DFT results

compound, symmetry, system, method, remark, result
CdBe2S2Se, Imm2, -0.8% uniaxial strain along [100], GGA-PBEsol, -, wavenumber of the lowest-lying optical phonon at the Brillouin zone centre (negative if imaginary) 81.67 cm-1; mean high-frequency relative permittivity 6.261; long-wavelength index of refraction (isotropic average) 2.502
LiNbRhGa, F-43m, -, HSE, -, calculated electronic band gap 0.99 eV
Nb6Mo, C2/m, -, N12, -, mean atomic volume 17.3 A^3/atom
stannite Cu2ZnGeTe4, -, -, LDA, doubtful: it includes the strain energy of another functional's geometry, heat of formation -0.12 eV per atom
NaLi2MoF6, R-3, -1.5% uniaxial strain along [0001], HSE, without LO-TO splitting, maximum zone-center phonon frequency (no LO-TO splitting) 536 cm-1
Ba5La, P4/mmm, -, r²SCAN, -, a-axis lattice constant 4.811 angstrom; lattice parameter c 15.26 angstrom; density 3.882 g/cm^3; average nearest-neighbor distance 4.200 angstrom; average distance d_avg from La to the 8 nearest atoms 4.061 angstrom
Sc4BiSb3Te4, I4mm, -, GGA-PBEsol, -, "elastic tensor component C33 109.3 GPa; elastic tensor component C44 17.12 GPa; VRH Poisson's ratio 0.262; polycrystalline longitudinal elastic wave velocity vl 3.734 km/s; speed of sound (shear waves, polycrystal) 2.120 km/s; Debye temperature derived from elastic moduli 236.4 K"
Sn5Ge4Si3, Cm, -, GGA-PBEsol, without LO-TO splitting, maximum zone-center phonon frequency (no LO-TO splitting) 382 cm-1